HSE gives MgTiN2 (Pnma) a calculated band gap of 1.65 eV.
HSE predicts that CuAsTe (Pnma) has a calculated band gap of 0.00 eV.
r²SCAN predicts that CuReN2 (P63/mmc) has a calculated band gap of 0.62 eV.
r²SCAN gives TaO(PO4) (Pnma) a calculated band gap of 3.89 eV.
HSE gives ilmenite-type ZnGeO3 (R-3) a calculated band gap of 4.49 eV.
HSE predicts that BaSr2SiO5 (I4/mcm) has a calculated band gap of 5.45 eV.
r²SCAN gives In2GaO4(OH) (Pmn21) a calculated band gap of 2.05 eV.
HSE predicts that CuInGeS4 (I-4) has a calculated band gap of 2.32 eV.
DD-r2SCANH with spin-orbit coupling predicts that Pb2AlTaO6 (Fm-3m) has a calculated band gap of 3.87 eV.
HSE gives Ba5Hf3O10(O2) (P2/m) a calculated band gap of 4.21 eV.
Experiment gives TiSi2 (Cmcm) a band gap of 0 eV (C49, metallic, no gap). GGA-PBEsol gives C49 TiSi2 (Cmcm) a calculated band gap of 0.00 eV.
HSE gives SrBi2O4 (C2/m) a calculated band gap of 3.73 eV.
HSE predicts that Sb2Po3 (R-3m) has a calculated band gap of 0.00 eV.
HSE06+D3 gives Pb3CdI8 (P63mc) a calculated band gap of 3.02 eV.
HSE predicts that ScRu2Sb (Fm-3m) has a calculated band gap of 0.22 eV.
HSE gives Al35NbN36 (P3m1) a calculated band gap of 2.26 eV.
HSE predicts that ErCuO2 (P6_3/mmc) (remark: 4f levels left out) has a calculated band gap of 3.97 eV.
r2SCAN+rVV10 predicts that SrMg2N2 (P-3m1) has a calculated band gap of 2.43 eV.
HSE gives Na17Li3H2(CH3)2(CN2)8 (P1) a calculated band gap of 4.93 eV.
HSE predicts that ScPdAs (F-43m) has a calculated band gap of 0.76 eV.
DD-RSH-CAM with r2SCAN's spin-orbit coupling predicts that HgZn2Si3As6 (Pna21) has a calculated band gap of 1.56 eV.
G0W0 with spin-orbit coupling gives Lu2Sc2O4(OH)2Se (R-3m) a calculated band gap of 3.78 eV.
HSE gives Zn2TiSnN4 (Pmn21) a calculated band gap of 3.10 eV.
r²SCAN predicts that Cd3Zn4Al4Se12 (P1) has a calculated band gap of 2.37 eV.
HSE predicts that Os2GaAl3 (C2) has a calculated band gap of 0.99 eV.
HSE gives La6InAl3Se14 (P3) a calculated band gap of 1.14 eV.
r²SCAN predicts that CaBeO2 (P3_121) has a calculated band gap of 5.87 eV.
HSE gives Gd6AcSc7O14 (R-3) a calculated band gap of 0.81 eV.
r²SCAN predicts that MgTaRu2 (Fm-3m) has a calculated band gap of 0.00 eV.
HSE gives LiThPtIn (F-43m) a calculated band gap of 0.94 eV.
HSE gives CdCO3·H2O (C2/c) a calculated band gap of 4.71 eV.
HSE predicts that Ba3Si2O5Br4 (P42_12) has a calculated band gap of 5.52 eV.